## SrNiTeO6 (P312)
HSE results
calculated energy band gap: 3.3 eV

## Al4Ag (No. 166), uniaxial ε_[11-20] = +2%, ε⊥ = 0
EAM (force field) results
minimum optical phonon frequency ω_min at the Γ point (imaginary modes negative): 46.87 cm^-1